crystal, case, functional, remark, "Ea(molecular desorption, 250 °C) in the Arrhenius rate law [eV]", log10 of the first-order rate constant for molecular desorption in s⁻¹ at 150 °C, log10 of the first-order rate constant for molecular desorption in s⁻¹ at 250 °C, log10 of the first-order rate constant for molecular desorption in s⁻¹ at 350 °C
a-SiO2 with a surface OH coverage of 4.1 per nm², "bis(tert-butylimido)bis(dimethylamido)molybdenum adsorbed on a full inhibitor layer of trimethoxy(propyl)silane (bound by Si(nPr)(OMe)3 + H* → SiC5H13O2* + CH4O; 2.8 per nm²), less one molecule per cell,, 1.45 nm² supercell", transition-state theory on ωB97M-V//r2SCAN+rVV10, not checked against measurements; one patch of a glass that a learned potential made; the slab has a lower form; with estimated vibrations, 0.98, 8.1, 10.3, 11.8